## the reaction cyclo[C(CCH)CCHCHCH]* → cyclo[C(CC)CCHCHCH]* + H* on Al/Ni-terminated NiAl(110)
optB88-vdW//rev-vdW-DF2 results
remark: the same calculation in rev-vdW-DF2 missed its lab check
activation barrier from the adsorbed reactant: 1.03 eV

## model SiOCH: methylated a-SiO₂, 2.8 Si-CH₃ nm⁻², 1.4 OH nm⁻², imidazole adsorbed, 1.45 nm² supercell
rev-vdW-DF2//r2SCAN+rVV10 results
remark: not checked against measurements; one patch of a glass that a learned potential made; the slab may have a lower form
molecular adsorption energy (negative if bound): -1.04 eV

## O atom transfer from adsorbed MoO₂Cl₂ to the Si-terminated Mo₅Si₃(110) surface, leaving MoOCl₂*
rev-vdW-DF2 results
remark: this method puts whole depositions too far uphill
reaction energy (each species adsorbed separately): -1.00 eV

## Ga(OH)₂(H₂O)–AsH₂ + H2O (aqueous Ga–As cleavage, GaAs cluster model), pure-water hydrolysis, 2 explicit water molecules added
PBE0-D3(BJ)/SMD//B3LYP-D4 results
remark: this method missed its lab check; in ωB97M-V/SMD it lies below a neighboring minimum, so is no barrier from that side; includes the metal's uptake of water; the metal may hold too few waters
Gibbs energy of the second transition state relative to the separated reactants (Ga-As breaks, 25 °C): 31.1 kJ/mol

## hexagonal gallium(III) nitride (P6₃mc, no. 186), WZ, (101̄0)[0001] shear loading, other σij = 0
r2SCAN results
remark: not checked against measurements; in r2SCAN an instability sets in before the peak; the crystal gives way abruptly
engineering shear strain at the peak stress: 36.8 %

## NH₂NH* dissociation into NH₂* and NH* on W(110)
harmonic transition-state theory on optB88-vdW//rev-vdW-DF2 results
remark: the same calculation in rev-vdW-DF2 missed its lab check on barriers
log10 of the forward rate constant in s⁻¹ (200 °C): 10.7
log10 of the forward rate constant in s⁻¹ (300 °C): 11.2
log10 of the forward rate constant in s⁻¹ (400 °C): 11.6
log10 of the backward rate constant in s⁻¹ (300 °C, per site at unit coverages): -11.2

## CoAl(110) slab with Al/Co termination carrying adsorbed Al(CH₃CH(CH₂)CH₃)
rev-vdW-DF2 results
net Bader charge on the adsorbate: 0.88 e
work function change on adsorption (one adsorbate per 0.91 nm²): -0.44 eV
highest harmonic wavenumber of the adsorbate: 3001 cm-1

## gaseous AsI
PBE0-D3(BJ) results
dipole moment: 0.66 D
HOMO energy: -6.55 eV
calculated HOMO-LUMO gap: 3.51 eV
zero-point energy: 1.6 kJ/mol
standard entropy at 298 K: 266 J/(mol K)
harmonic wavenumber of the strongest infrared band: 261 cm-1

## RuAl (Pm-3m), step along [1-10] on the (110) surface, unreconstructed, one layer high, from the vicinal (5 5 -1) surface with terraces 14.9 Å wide, second lowest-energy edge termination in PBEsol at midway chemical potentials, whose least coordinated atom is Ru with 7 neighbours, with 0.5 fewer Al atoms per period than the crystal and its terraces would have
PBEsol results
lowering of the step energy by relaxation (per period): 300 meV
number of missing neighbours per period (within 3.09 Å, beyond the terraces'): 4
step period: 4.21 Å
step height: 2.11 Å

## polar o-phase (Pca21) HfO₂ (001) film with 2 layers of metal ions and vacuum on both sides, polar c axis, 26 Å² surface cell with 2 H₂O adsorbed per face and 1 H⁺ moved from the P+ face to the P− face
r2SCAN+rVV10 results
remark: not checked against measurements; sensitive to the arrangement of H; the k-mesh can miss a band edge
electron affinity (from the bulk band edge, polarization's positive face): 1.02 eV
electron affinity (from the bulk band edge, polarization's negative face): 1.17 eV

## bare (0001)-oriented ruthenium surface, surface Ru atom (bonded to H and 9 Ru, and to 2 B of the adsorbate; level with the adsorbate-free surface's top heavy atom) beside reacted B2H6 (split into B2H5 (on Ru) and H (on Ru)), coverage 0.99 × 10¹⁴ cm⁻²
r2SCAN ΔSCF on r2SCAN+rVV10 geometries results
remark: its lab check passed, but had no case like this; other products may be lower
core-level Ru 3d5/2 binding energy (from the Fermi level, calibrated to one measured line): 279.84 eV
core-level Ru 3d5/2 binding-energy shift (relative to the substrate's own line): -0.16 eV
initial-state part of the Ru 3d5/2 shift (relative to the substrate's own line): -0.24 eV
final-state (screening) part of the Ru 3d5/2 shift (relative to the substrate's own line): 0.08 eV

## wurtzite GaN with 8.33% Mg and 8.33% Ti on the cation sublattice, unstressed, one Ga₄₀Mg₄Ti₄N₄₈ SQS, uniform polarity inversion across the flat-layer hexagonal state
LDA results
remark: not checked against measurements
switching barrier: 341.2 meV per formula unit
energy of the reversed state relative to the start, with the dopants left in place: 3.0 meV per formula unit
spontaneous polarization (half the charge switched along c): 133.2 μC/cm²

## zinc-blende-type GaN alloyed with Zn and Ti at cation fractions of 12.5% and 12.5%, respectively, zero stress, one Ga₃₆Zn₆Ti₆N₄₈ special quasirandom structure (SQS)
LDA results
remark: not checked against measurements
energy relative to the wurtzite phase: -13.6 meV per formula unit

## O_i point defect near the interface of a-HfO₂ on a-In₃GaZn₂O₈, 2.8 Å from interface 1 in a-HfO₂, coordinated by 3 Hf and 1 O in the +2 charge state and by 3 Hf in the -2 charge state
HISS results
remark: one site in one model; one charge is only metastable; the glass itself may hold the carrier; the defect moves or rebonds away from this site; a charge may be bound only by the small cell; the same calculation in HSE06 missed its lab check
transition level above valence band of amorphous In3GaZn2O8 (+1/0): -0.07 eV

## a Si dangling bond (backed by three Si) with N in place of the Si near the interface of HfO2 on Si(001), 0.7 Å into the Si from interface 2, the lower (001) face of Si against HfO2
TASK results
remark: one site in one model; its depth differs with its charge; the same calculation in HSE06 missed its lab check
transition level above valence band of Si (0/-2): 0.93 eV

## electron-induced cleavage of a free W(CO)₄(PF₃) molecule into neutral W(CO)₃(PF₃), the CO⁺ fragment ion and 2 outgoing electrons
B2GP-PLYP-D3(BJ)//ωB97X-D3(BJ) results
remark: not checked against measurements
thermochemical threshold energy at 0 K: 16.07 eV

## loss of hydrogen to the surface, cyclo[CCHCHCHCHCH]* → cyclo[CCCHCHCHCH]* + H*, on Si-terminated C54-TiSi₂(111)
harmonic transition-state theory on r2SCAN+rVV10//rev-vdW-DF2 results
remark: the same calculation in rev-vdW-DF2 missed its lab check on barriers
log10 of the forward rate constant in s⁻¹ (200 °C): 0.3
log10 of the forward rate constant in s⁻¹ (300 °C): 2.5
log10 of the forward rate constant in s⁻¹ (400 °C): 4.0
log10 of the backward rate constant in s⁻¹ (300 °C, per site at unit coverages): 1.0

## amorphous oxide of Ga and Zn in the atomic ratio 1:2, Zn atom (neighbours O at 1.95, 2.01, 2.06, 2.09 and 2.30 Å; nearest metal Zn at 2.81 Å; 7.2 Å from the defect) at an O vacancy holding one H (charge 0; as H on metal; the missing O was bonded to 4 Zn; nearest metals Zn at 1.7 Å, Zn at 2.0 Å, Zn at 2.3 Å, Zn at 2.7 Å and Zn at 3.2 Å)
HSE06 on r2SCAN geometries results
remark: not checked against measurements; a learned potential made the glass; it may ionize in a larger cell; the isotropic part lacks core polarization; this form is never the stable one in HSE06
isotropic ⁶⁷Zn hyperfine coupling: 13.3 MHz
principal ⁶⁷Zn hyperfine value (smallest in size): 12.7 MHz
principal ⁶⁷Zn hyperfine value (middle in size): 12.8 MHz
principal ⁶⁷Zn hyperfine value (largest in size): 14.3 MHz

## reaction Ti(C6H6)2(g) + Al(CH3)3(g) → TiAl(s) + 2 C6H6(g) + 3/4 C2H4(g) + 3/2 CH4(g)
CCSD(T) with measured sublimation enthalpies and rev-vdW-DF2's formation energy of the solid results
reaction enthalpy at 298 K: -0.79 eV

## the second intermediate in the aqueous cleavage of the Si-O bond of SiF3-OSO2OH (a cluster model of SiO2 in sulfuric acid) by OH⁻, 3 further explicit waters, etchant at 1 mol/L, associative path; at this point: adduct
ωB97M-V/SMD//B3LYP-D4 results
Si-O Wiberg bond order (bond to the leaving group): 0.52
intrinsic atomic orbital charge on the central Si: 2.02 e
intrinsic atomic orbital charge on the leaving O: -0.96 e

## isolated Hf⁰–Pb⁰ atom pair, classical trajectories on the repulsive branch of the lowest potential curve found, at the stated c.m. energy
scalar-relativistic r2SCAN results
remark: not checked against measurements
momentum-transfer cross section (at 100 eV): 5.94 Å²
momentum-transfer cross section (at 300 eV): 3.86 Å²
momentum-transfer cross section (at 1000 eV): 2.26 Å²
momentum-transfer cross section (at 3000 eV): 1.32 Å²

## clean (112̄0) surface of AlN, reaction Si (adatom) + Al (top layer) → Si (top layer) + Al (adatom) (an adatom's exchange into the top layer), 1.07 nm² surface cell
r2SCAN+rVV10 results
remark: not checked against measurements; its electronic state is in doubt
activation barrier: 1.58 eV
reverse barrier: 1.96 eV

## amorphous indium gallium zinc oxide with an atomic ratio of In:Ga:Zn = 2:1:1, O atom (neighbours Zn at 1.93 Å (which has 4 O), In at 2.09 Å (4 O), In at 2.29 Å (5 O), Zn at 2.42 Å (5 O); 2.71 Å from the defect) at an O vacancy (charge +2; the missing O was bonded to 2 In and 1 Ga; nearest metals In at 2.2 Å, Ga at 2.7 Å, Zn at 2.7 Å, In at 2.7 Å and Zn at 3.0 Å)
LAK on r2SCAN geometries results
remark: such values missed their lab check; a learned potential made the glass
quadrupole coupling C_Q of ¹⁷O: -5.17 MHz
field-gradient asymmetry η: 0.78

## C in fcc Cu at the Σ = 11 symmetric tilt boundary, GB plane (332), rotation axis [11̄0], 1 solute atom per 1.20 nm²
r2SCAN results
remark: only its sign was checked against measurements
Rice-Wang change in the work of separation per solute atom (negative if embrittling) (solute at its most stable site on either fracture surface): 0.33 eV
change in the work of separation per area (solute at its most stable site on either fracture surface): 0.04 J/m²

## adlayer of MoCp on Mo/Si-terminated tetragonal MoSi2(110), surface cell area 1.61 nm²
optB88-vdW//rev-vdW-DF2 results
remark: not checked against measurements
mean formation energy per adsorbate (0.6 per nm², against Mo(s), CH4(g) and H2(g)): 4.94 eV
mean formation energy per adsorbate (1.9 per nm², against Mo(s), CH4(g) and H2(g)): 4.62 eV
mean formation energy per adsorbate (2.5 per nm², against Mo(s), CH4(g) and H2(g)): 4.75 eV
mean formation energy per adsorbate (3.7 per nm², against Mo(s), CH4(g) and H2(g)): 4.91 eV
mean formation energy per adsorbate (4.3 per nm², against Mo(s), CH4(g) and H2(g)): 5.01 eV

## low-density a-InGaZnO₄ (ρ = 5.53 g/cm³), O atom (bonded to 3 In and 1 Zn; 2.49 Å from the defect) at an O vacancy (charge +2; the missing O was bonded to 3 In and 1 Ga; nearest metals In at 1.7 Å, Ga at 2.5 Å, In at 2.5 Å, In at 2.6 Å and Zn at 3.0 Å)
HSE06 on r2SCAN geometries results
remark: such values missed their lab check; a learned potential made the glass; includes a lasting rearrangement of the glass
quadrupole coupling C_Q of ¹⁷O: 3.76 MHz

## monoclinic ZrO2 (P21/c), Ge on Zr's site next to interstitial O, charge +2, on the O site with 3 Zr at 2.05 to 2.16 Å, atom: O with 1 O at 1.49 Å and 3 Zr at 2.31 to 2.74 Å, part of the defect
HSE06 ΔSCF on r2SCAN geometries results
remark: such values missed their lab check
core-level O 1s binding-energy shift (relative to the mean over O's sites in the perfect crystal): 2.50 eV

## monoclinic (P21/c) Hf0.5Zr0.5O2 with Y on 6.25% of the cation sites and compensating vacancies on 1.56% of the O sites, clamped to the polar phase's (111) plane at +2% biaxial strain, in its own lowest orientation, one quasi-random Hf15Zr15Y2O63 cell
HSE06 on r2SCAN+rVV10 geometries results
remark: not checked against measurements
energy relative to the polar Pca21 film: 1.8 meV per formula unit

## silicon, platinum-hydrogen pair (Pt(Si)–Hᵢ), charge 0, spin 1/2, about Cs symmetry, nucleus: Pt with 1 H at 1.62 Å and 4 Si at 2.37 to 2.38 Å, part of the defect and with the most spin
r2SCAN on HSE06 geometries results
remark: transition-metal guests' couplings missed their lab check; the orbital term is left out, and may be large; in a test radical the isotropic part was over 25% off the all-electron value
axial ¹⁹⁵Pt hyperfine coupling b (A∥ = a + 2b): 246 MHz

## Cu2O(100) with 5.6 bridging OH per nm² (a model of copper's native oxide) versus amorphous SiO2 with 4.1 OH per nm², initial uptake of dicarbonyl(cyclopentadienyl)cobalt with no inhibitor, precursor at 10 Pa
transition-state theory on HSE06-D3(BJ)//r2SCAN+rVV10 (no better than guessing on published processes) results
remark: r2SCAN+rVV10 missed its lab check on sticking probabilities; first steps on ideal surfaces, not a film's selectivity; one patch of a glass that a learned potential made; the limits are for a further step that takes 1 s or no time; the slab has a lower form; this approach missed its lab check on selectivity; uptake on SiO2 may be too low; uptake on oxidised Cu may be too low
lower limit of log10 of the uptake rate on oxidised Cu over that on SiO2 (350 °C): 3.0
upper limit of log10 of the uptake rate on oxidised Cu over that on SiO2 (350 °C): 4.2

## an O vacancy with added F near the interface of amorphous SiO2 on amorphous InGaZnO4, 3.1 Å into the amorphous InGaZnO4 from interface 2
HSE06 results
remark: one site in one model; not checked against measurements
binding energy (positive if bound) relative to interstitial F 5.1 Å into the amorphous InGaZnO4 (Fermi level at the CBM of amorphous InGaZnO4): 1.86 eV

## gas-phase dissociation Zr(MeCp)2Me(OMe) → Zr(MeCp)Me(OMe) + MeCp
r2SCAN-D4//ωB97X-D3(BJ) results
remark: not checked against measurements
bond dissociation energy at 0 K: 3.69 eV